DFT results

PBEsol gives Cu2ZnSnS4 (I-4) (-1.6% biaxial strain in the (001) plane) a calculated lowest direct bandgap of 0.172 eV.
PBE+D3(BJ) predicts that CdO₄Pb₃ (P4mm, no. 99) has a calculated lowest direct bandgap of 1.618 eV.